formula & system & functional & remark & result \\
\hline
otherwise hydrogen-terminated Si(001) 2x1 surface with rebonded SB-type steps & reaction AsH2C(CH3)3(g) → AsHC(CH3)3* + H* (dissociative adsorption) at two neighbouring rebonded atoms at a step's foot (bare Si and bare Si), surface supercell of 4.73 nm² & RPBE//r2SCAN+rVV10 & not checked against measurements & adsorption energy before reaction (negative if bound) -0.45 eV; reaction energy (from the separated reactants to the product) -1.97 eV \\
amorphous SiO2 with 4.1 F per nm² & ligand transfer F* + Si(CH3)4 → CH3* + SiF(CH3)3, which hands CH3 to a top Si atom (originally bonded to 3 O and 1 F), 1.45 nm² cell & ωB97M-V//r2SCAN+rVV10 with a CCSD(T) cluster correction & not checked against measurements; one patch of a glass that a learned potential made & adsorption energy before reaction (negative if bound) -0.51 eV; reaction energy (from the separated reactants to the separated products) -0.19 eV; reaction energy (from the separated reactants to the adsorbed products, before desorption) -0.55 eV; desorption energy of the gaseous product 0.36 eV \\